crystal; space group; theory; calculated E_onset − E_g [eV]; photon energy at which the direct absorption coefficient reaches 10 μm⁻¹ [eV]; direct-transition absorption coefficient α(589 nm) [per μm]; ideal solar cell efficiency for a 0.5 μm thick absorber with direct absorption only [%]
orthorhombic K2Li4BiSb; Pmm2; r2SCAN+rVV10 shifted to the HSE06 gap; 0.56; 2.44; 3.5; 23.1
orthorhombic Sr2BiInTe5; Cmc2_1; r2SCAN shifted to the HSE06 gap + SOC; 0.09; 1.58; 23; 30.4
monoclinic RbPbCuS2; P2/c; r2SCAN+rVV10 shifted to the HSE06 gap; 0.70; 2.75; 0.40; 13.7
trigonal Ac3Mg2VO9; P-3m1; r2SCAN shifted to the HSE06 gap; 0.22; 3.30; 0.00; 7.4